According to ωB97M-V//ωB97X-D3(BJ), gaseous MgEt2 (name: diethylmagnesium) (remark: not checked against measurements) has a vertical ionization energy of 8.06 eV, an adiabatic ionization energy of 7.59 eV, an adiabatic electron affinity of 0.04 eV and an anion vertical detachment energy of 0.46 eV.
According to rev-vdW-DF2, Ir(CH3)(CO)3* + H* -> Ir(CO)3* + CH4* on Al/Ir-terminated IrAl (110) has a Ir-C distance in the transition state (breaking bond) of 2.32 Å, a C-H distance in the transition state (forming bond) of 1.57 Å, a magnitude of the transition state's imaginary frequency (rigid slab) of 848 cm-1, a net Bader charge on the adsorbate in the transition state of -1.09 e and a zero-point correction to the forward barrier of -0.01 eV.
At the harmonic transition-state theory on RPBE//rev-vdW-DF2 level, the loss of one H atom from adsorbed Si2H6 to the Mo(110) surface, leaving SiH3SiH2* and H*, at a chlorine precoverage of 5.3 atoms per nm² (1.12 nm² cell) (remark: an adsorbate has partly split; it may split as it lands) shows a log10 of the forward rate constant in s⁻¹ (200 °C) of 12.1, a log10 of the forward rate constant in s⁻¹ (300 °C) of 12.3 and a log10 of the forward rate constant in s⁻¹ (400 °C) of 12.5.
At the r2SCAN+rVV10 level, CH4 on chlorinated r-TiO2(110) with terminal and bridging Cl densities of 2.6 and 2.6 nm⁻² (coverage 0.87 per nm², intact) shows a net Bader charge on the adsorbate of 0.02 e and a vacuum level shift on adsorption of -0.14 eV.
At the transition-state theory on RPBE//r2SCAN+rVV10 level, the reaction O-H* + O-HfI3* → (O)2HfI2* + HI (later ligand exchange; following O-H* + HfI4 → O-HfI3* + HI; the grafted Hf is bonded to one O and one OH of the surface) on amorphous SiO2 surface bearing 4.1 OH groups per nm² (1.45 nm² cell) (remark: r2SCAN+rVV10 missed its lab check on barriers; one patch of a glass that a learned potential made; the products lie above the transition state) shows a log10 of the rate constant of crossing the barrier in s⁻¹ (100 °C) of 3.5, a log10 of the rate constant of crossing the barrier in s⁻¹ (200 °C) of 5.5, a log10 of the rate constant of crossing the barrier in s⁻¹ (300 °C) of 6.9 and a log10 of the rate constant of crossing the barrier in s⁻¹ (400 °C) of 7.8.
At the rev-vdW-DF2 level, an adlayer of atomic F on Si-terminated hexagonal MoSi2(10-11) (1.07 nm² cell) (remark: the surface itself rearranges) shows a work function (3.7 per nm²) of 5.46 eV, a mean Bader charge per adsorbate (3.7 per nm²) of -0.86 e, a work function (7.5 per nm²) of 5.91 eV, a mean Bader charge per adsorbate (7.5 per nm²) of -0.85 e, a work function (11.2 per nm²) of 6.52 eV and a mean Bader charge per adsorbate (11.2 per nm²) of -0.85 e.
At the r2SCAN+rVV10 level, one HCl molecule in porous OSG low-k dielectric (SiCOH) with Si:CH3 = 3:2 (represented by Si27C18O45H54) (at one cell's lowest site, centred 2.9 Å from the nearest atom of the undisturbed glass, closest contact H to O 1.89 Å, at rest) (remark: the glass is a bond-switching model) shows a Bader charge of the molecule of -0.02 e, a bond length in the molecule of 1.298 Å, a largest displacement of an atom of the glass of 0.11 Å and a strain energy of the glass of 0.02 eV.
At the r2SCAN level, Ge (Fd-3m) (in shear on (111) along [11-2], other stresses relaxed) shows a distance between the Ge-Ge neighbours that the load stretches most (at 17.5% shear strain) of 2.503 Å, a distance between the Ge-Ge neighbours that the load stretches most (at 21% shear strain) of 2.509 Å, a distance between the Ge-Ge neighbours that the load stretches most (at 24.5% shear strain) of 2.516 Å, a distance between the Ge-Ge neighbours that the load stretches most (at 28% shear strain) of 2.523 Å, a distance between the Ge-Ge neighbours that the load stretches most (at 31.5% shear strain) of 2.531 Å and a distance between the Ge-Ge neighbours that the load stretches most (at 35% shear strain) of 2.540 Å.